First-principles data

formula	space group	theory	V/N [A^3/atom]
tetragonal Sr2TiNbO6	P4/mmm	rSCAN	12.7